[HSE06@PBE] S1 Se1 W1 (R3m), two-dimensional structure, 3 layers thick (remark: doubtful): ionization potential = 5.8 eV
[PBE] rutile HfO2, (100) face, t_film = 7.3 Å: ionization potential = 7.5 eV
[rVV10] HfZr2S6 (P-3m1), (0001) surface, 8.7 Å film: ionization potential = 5.6 eV
[HSE06] In1 N3 Sc1 Y1 (Imm2), (010) face, t_film = 9.4 Å: ionization potential = 4.4 eV
[PBEsol] zabuyelite (Li2CO3), (001) face, t_film = 5.6 Å: ionization potential = 6.0 eV
[HSE06@PBE] tetragonal LiInO2, (100) face, t_film = 8.7 Å: ionization potential = 6.6 eV
[PBEsol] Ge1 Si5 (Imm2), (100) face, H-capped slab of thickness 7.8 Å: ionization potential = 4.7 eV
[r2SCAN] MgCd3S4 (P21/m), (010) surface, 9.5 Å film: ionization potential = 5.0 eV